Crystal; Symmetry; Case; Method; Remark; Result
h-BN; -; Si substitutional on B, N↑ − N↓ equivalent to 0 μB at q = +1 and 1 μB at q = 0; HISS; "one vibration describes it poorly; from an extrapolated curve; such barriers missed their lab check, and real ones can be far lower"; "classical capture barrier from the configuration-coordinate curves (electron capture at charge +1) 0.03 eV; Marcus capture barrier (electron capture at charge +1) 0.00 eV"
alpha-GaN; -; Zn substitutional on Ga neighboring a Ga vacancy, N↑ − N↓ equivalent to 3 μB at q = -1 and 2 μB at q = -2; DFT-r2SCAN; "the spin is unsure; the pair isn't bound at some charges; this method missed its lab check"; "transition level above valence band (-1/-2) 1.23 eV; transition level below conduction band (-1/-2) 1.13 eV"
CH₃OH* → CH₃O* + H* on Ru(0001) with 3.1 nm⁻² of preadsorbed N,N'-dimethylacetamidinate; -; 1.59 nm² cell, Me-amd: N,N'-dimethylacetamidinate; optB88-vdW//rev-vdW-DF2; the same calculation in rev-vdW-DF2 missed its lab check on clean surfaces' barriers; "activation barrier from the adsorbed reactant 0.76 eV; reverse activation barrier from the separately adsorbed products 1.05 eV; energy of the transition state relative to the gas-phase reactant 0.39 eV"
an extra Be atom in amorphous W50Si20N30; -; relaxed from the largest voids, mean over sites; DFT-r2SCAN; a learned potential made the glass; "magnetic moment of Be (at rest) 0 μB; distance from Be to its nearest atom (at rest) 1.80 Å"
bare RuO2(110); -; ordered monolayer of the thiol C6H6S (R-SH → RS* + H*, R = phenyl, H* on a surface anion); rev-vdW-DF2; "not checked against measurements; r2SCAN+rVV10's magnetism here may be an artefact; a small difference, which magnifies errors; at one density or more, without spin, though the layer may be magnetic"; "reaction energy per added molecule (on going from 2.55 to 3.40 per nm², negative if favourable) -1.3 eV; reaction energy per added molecule (on going from 3.40 to 5.10 per nm², negative if favourable) -1.3 eV"
(101) surface of α-cristobalite SiO₂ with a single-silanol density of 4.9 nm⁻²; -; "O atom (in C5H15N2O3Sn; bonded to C and O) of the adsorbed product of the step O-SnMe(NMe2)2* + O3 → O-Sn(NMe2)2(OOOMe)* (earlier: SnMe(NMe2)3 binds at O-H and loses NMe2 as HNMe2), θ = 0.61 nm⁻²"; r2SCAN on r2SCAN+rVV10 geometries; the product may have lower forms; "Bader charge of O (ground state) -0.60 e; Bader charge of O (with the core hole, counting its charge) -0.35 e; adsorbate's gain of Bader electrons with the core hole (which overstates the charge transfer) 0.10"
interstitial oxygen near the interface between amorphous Al₂O₃ and the underlying amorphous In₃GaZn₂O₈; -; a-In₃GaZn₂O₈, 6.2 Å from interface 2, neighbours 1 In + 2 O at q = +2, 2 In + 1 Zn at q = -2; DFT-HSE06; "one site in one model; the defect moves or rebonds away from this site; its depth differs with its charge"; "net spin moment (charge state -2) 0.00 μB; length of the O atom's shortest bond, to Zn (charge state -2) 1.967 Å; intrinsic atomic orbital (IAO) charge of the O atom (charge state -2) -0.98 e"
AuAl₂; Fm3̄m, cubic; Ca diffusing by the vacancy mechanism, Al-substitutional, in a pair with V_Al, rich limits at Δμi = 0 or zero vacancy formation energy, whichever is reached first, without other compounds; DFT-r2SCAN; "this method missed its lab check; may not be converged with the cell's size; diffusion in real samples may be far faster"; "activation energy of diffusion with equilibrium vacancies (Au-rich) 1.66 eV; activation energy of diffusion with equilibrium vacancies (Al-rich) 2.38 eV"
reaction Ru(chd)(CO)* → Ru(chd)* + CO* on Ru/Si-terminated CsCl-type RuSi(110) precovered with 14.4 Si per nm²; -; 0.97 nm² cell, chd: 1,3-cyclohexadiene; harmonic transition-state theory on r2SCAN+rVV10//rev-vdW-DF2; "the same calculation in rev-vdW-DF2 missed its lab check on clean surfaces' barriers; the surface itself rearranges; the saddle has no imaginary mode on a rigid slab"; "log10 of the forward rate constant in s⁻¹ (200 °C) 0.6; log10 of the forward rate constant in s⁻¹ (300 °C) 2.7; log10 of the forward rate constant in s⁻¹ (400 °C) 4.1"
Al₄Sb₃As; P4̄3m, cubic; Mg in an interstitial position, chemically ordered alloy, elemental reservoirs (Δμi = 0 for all species); DFT-HSE06; "a lower state may be missing; not checked against measurements"; "formation energy with Fermi level in mid gap 0.84 eV; most stable charge with Fermi level in mid gap 2 e; formation energy with Fermi level at valence band top (charge +2) -0.58 eV"
LiNbO3-type LiTaO₃; -; Rh substitutional on Ta; DD-RSH-CAM; "the carriers may be the host's own; a charge may not be stable; a further charge may be stable"; highest stable charge 3 e
amorphous In-Ga-Zn oxide (In:Ga:Zn = 1:3:6); -; "O atom (bonded to 2 Ga and 1 Zn; to 2 Ga and 2 Zn without the defect; 3.23 Å from the defect) at an O vacancy (charge +2; the missing O was bonded to 2 Ga and 2 Zn; nearest metals Zn at 2.1 Å, Ga at 2.5 Å, Zn at 2.5 Å, Ga at 3.3 Å and Ga at 3.3 Å)"; LAK on r2SCAN geometries; "such values missed their lab check; a learned potential made the glass; includes a lasting rearrangement of the glass"; quadrupole coupling C_Q of ¹⁷O 4.81 MHz